Calculated properties

PBEsol on HSE06 geometries predicts that a F-for-O substitution adjacent to an Y-for-Zr substitution (FO–YZr) in monoclinic ZrO2 (charge -1, spin 1/2, on the O site with 3 Zr at a mean 2.09 Å, about C1 symmetry, nucleus: Zr with 7 O at 2.06 to 2.25 Å, 3.4 Å from the atom with the most spin) (remark: hardly checked against measurements for such a metal; the orbital term is left out, and may be large; the isotropic part lacks core polarization) has a ⁹¹Zr anisotropic hyperfine coupling constant b (A∥ = a + 2b) of 1.60 MHz.
PBEsol on HSE06 geometries gives a S-for-O substitution (SO) in HfZrO4 (#7) (polar orthorhombic phase, Hf and Zr in alternate (001) planes, charge -1, spin 1/2, on the O site with 1 Hf and 2 Zr at a mean 2.11 Å, about C1 symmetry, nucleus: Zr with 6 O at 2.10 to 2.38 Å and 1 S at 2.37 Å, with the most spin) (remark: hardly checked against measurements for such a metal; the orbital term is left out, and may be large; the isotropic part lacks core polarization) a ⁹¹Zr anisotropic hyperfine coupling constant b (A∥ = a + 2b) of 9.67 MHz.